DFT results

| crystal | symmetry | case | functional | remark | average in-plane stress (tensile positive) [GPa] |
|---|---|---|---|---|---|
| tetragonal SrCaPt4Sb4 | P4mm | under biaxial strain of +1.5% in the (001) plane | OFR2 | - | 1.208 |
| cubic MgCoIrSn | F-43m | +3% biaxial strain parallel to (110), zero out-of-plane strain | DFT (PBEsol) | - | 9.628 |
| tetragonal CoSn4 | P4/nbm | under biaxial strain of +1% in the (001) plane | HSE06 hybrid DFT | - | 2.002 |
| HoPo | I4/mmm | +3% biaxial strain in the (001) plane, other dimensions held | DFT (PBEsol) | doubtful | 2.877 |
| tetragonal Y2ZrIr3 | P4/mmm | under biaxial strain of -2% in the (001) plane | DFT (PBEsol) | - | -5.322 |
| HgAsSb | P3m1 | +1% biaxial strain in the (0001) plane | mBEEF | - | 0.249 |
| rhombohedral MgCoNi3O8 | R-3m | +3% biaxial strain parallel to (11-20), zero out-of-plane strain | HSE06 hybrid DFT | - | 6.818 |
| hexagonal MnS2 | P6_3mc | under biaxial strain of -2.4% in the (0001) plane | rev-vdW-DF2 | - | -1.738 |
| tetragonal SmPt2Zn2 | P4/mmm | under biaxial strain of +0.8% in the (110) plane | SevenNet-0 (machine-learned potential) | doubtful: it relaxed to a cell whose proportions differ from the given one's by over 8% | 1.005 |
| Zn2GaAl | C2/m | +1.2% biaxial strain in the (001) plane | HSE06 hybrid DFT | - | 1.877 |
| monoclinic BaSiP2O8 | C2/m | under biaxial strain of -2.4% in the (001) plane | DFT (PBEsol) | - | -6.732 |
| monoclinic Rb2K2AuBr2Cl | P2/m | under biaxial strain of +1.2% in the (001) plane | DFT (PBEsol) | - | 0.210 |
| rhombohedral Na2ZrSeO6 | R-3 | +2% biaxial strain parallel to (0001), zero out-of-plane strain | DFT (PBEsol) | - | 6.591 |
| monoclinic MnFe4Pt3 | Pm | under biaxial strain of +2% in the (001) plane | SevenNet-0 (machine-learned potential) | doubtful | 3.278 |
| Ba3Be3As2PH3 | R3 | +2.4% biaxial strain in the (10-10) plane, other dimensions held | r2SCAN meta-GGA | - | 3.038 |
| Fe5RhPt2 | I4/mmm | +2% biaxial strain in the (001) plane | DFT (PBEsol) | - | 2.997 |